Calculated properties

1. Mg₄TiTa₃N₈ (space group R3̄m): r²SCAN density of states at the Fermi energy including spin-orbit interaction 0.26 per eV per atom, atomization energy per atom with SOC 5.88 eV/atom
2. Mn₂Pd₄Au₃ (space group C2/m): r²SCAN density of states at the Fermi energy including spin-orbit interaction 0.27 per eV per atom
3. Hf₂NbGa₂ (space group P4/mbm): r²SCAN density of states at the Fermi energy including spin-orbit interaction 0.70 per eV per atom
4. Tl₂CrPuS₄ (space group P2/m): r²SCAN density of states at the Fermi energy including spin-orbit interaction 0.20 per eV per atom